## low-density amorphous InGaZnO4 (4.75 g/cm³), O atom (bonded to 2 In and 1 Ga; 3.62 Å from the defect) at an O vacancy (charge +2; the missing O was bonded to 3 In; nearest metals In at 2.2 Å, In at 2.3 Å, In at 2.6 Å, Ga at 3.3 Å and Zn at 3.7 Å)
HSE06 on r2SCAN geometries results
remark: such values missed their lab check; a learned potential made the glass; includes a lasting rearrangement of the glass
quadrupole coupling C_Q of ¹⁷O: 5.55 MHz